Q: What does HSE give for La_{Hf}-Ba_{Hf} in monoclinic hafnium(IV) oxide?
A: The pair binding energy (E_F = E_v + E_g/2, positive if bound) is -0.11 eV and the pair binding energy (n-type limit, E_F = E_c, positive if bound) is -0.11 eV.